Ir8Ni (I4/mmm), +2% biaxial strain in the (110) plane by WC -> calculated Eg 0.0 eV
PbSn2Mg2Te5 (I4mm) by DFT-r2SCAN -> calculated Eg 0.5 eV
HfSn2S5Se (Cm), at 1 GPa by DFT-HSE06 -> calculated Eg 1.4 eV
C10H6Se2 (P-1) by HSE06+D3 -> calculated Eg 3.1 eV
Ni2AuTe6 (P-31m) by PBEsol+DMFT -> calculated Eg 0.0 eV
CsAuBr2I (I4/mmm) by B1WC -> calculated Eg 1.4 eV
Hf2TaSi2Ge (Cmmm) by DFT-r2SCAN -> calculated Eg 0.0 eV
CdAl4P4Se (R3m) by AM05 -> calculated Eg 1.4 eV